Computed values

[r2SCAN+rVV10] Cs2 Cu2 Te3 (#2): energy above the hull (EAH) = 71 meV atom⁻¹, atomisation energy per atom = 3.09 eV atom⁻¹, theoretical density = 5.71 g/cc, ΔEf with SOC = -0.614 eV atom⁻¹
[r2SCAN+U+rVV10] Cl6 Cr1 Cs1 Tl1 (#149): energy above the hull (EAH) = 117 meV atom⁻¹, theoretical density = 3.34 g/cc, ΔEf with SOC = -1.393 eV atom⁻¹